DFT results

According to transition-state theory on r²SCAN+rVV10, the reaction [C2H3O2]* + MoF6 → F* + [C2H3O2]MoF5* at a full inhibitor layer of acetic acid (bound by AcOH → C2H3O2* + ½ H2; 7.4 per nm²), less one molecule per cell, on bare tungsten(110) (1.48 nm² slab cell, gas phase at 10 Pa) (remark: not checked against measurements; each molecule is taken to wait as the bound ion; from a constrained structure, not a true saddle; its electronic state is in doubt; the adsorbed precursor is ionized, so this holds only at about one per cell; the final products' energy is unknown; with estimated vibrations) has a log10 of the net rate per site in s⁻¹ at 250 °C, ignoring competing reactions of -14.1, a log10 of the net rate per site in s⁻¹ at 400 °C, ignoring competing reactions of -8.3 and a log10 of the net rate per site in s⁻¹ at 550 °C, ignoring competing reactions of -4.8. According to r²SCAN+rVV10, perovskite SrTiO3:Ba (1 Ba_Sr per 4 f.u.) (film orientation: (001), biaxial strain: 0%, SG: Pm, axes: pseudocubic, a ≤ b) (remark: not checked against measurements; for one orientation of the dopants; omits the quantum motion that keeps real SrTiO3 non-polar; includes local shifts around the defects) has a polar displacement parallel to a averaged over titanium sites of 0.058 angstrom, a b component of the average Ti polar displacement of 0.058 angstrom and a mean polar off-centring of titanium along the c axis of 0.052 angstrom.